Task: estimate the r2SCAN+rVV10 result for W/Cu(111) (single adatom, 3% biaxial compression) (remark: not checked against measurements).
Answer: hopping diffusion barrier in the easiest direction 0.024 eV

Q: What does r2SCAN+rVV10 give for a single Ta adatom on Rh(110) (remark: this method missed its lab check on barriers; the adatom is metastable, as it's lower once it enters or rearranges the surface; the slab's magnetism may be an artefact)?
A: The hopping diffusion barrier in the easiest direction is 0.292 eV, the hopping diffusion barrier in the second easiest direction is 2.175 eV and the barrier for exchange with a surface atom is 0.273 eV.

Q: What does DFT (PBEsol) give for a single Co adatom on the Ta_0.75Cu_0.25 top layer of Ta(110) (remark: not checked against measurements; the adatom is metastable, as it's lower once it enters or rearranges the surface; functionals disagree on its spin; the added element's arrangement is assumed)?
A: The hopping diffusion barrier in the easiest direction is 0.861 eV.

Task: estimate the RPBE result for a single lead atom on the ruthenium (0001) surface covered by a full monolayer of hydrogen at fcc hollow sites (remark: the same calculation in r2SCAN+rVV10 missed its lab check on barriers).
Answer: hopping diffusion barrier in the easiest direction 0.048 eV

Task: estimate the r2SCAN+rVV10 result for a single fluorine atom on the (211) face of tungsten (remark: this method missed its lab check on barriers; the program warned about an electronic state; the slab's magnetism may be an artefact).
Answer: hopping diffusion barrier in the easiest direction 0.356 eV and hopping diffusion barrier in the second easiest direction 1.576 eV

Q: What does r2SCAN+rVV10 give for a single boron atom on the clean, distorted (100) face of cubic TaN (remark: this method missed its lab check on barriers; the adatom is metastable, as it's lower once it enters or rearranges the surface; it may sink or react before it hops; the slab's magnetism may be an artefact; a soft, vacancy-free slab, unlike the real crystal)?
A: The hopping diffusion barrier in the easiest direction is 2.077 eV and the hopping diffusion barrier in the second easiest direction is 2.215 eV.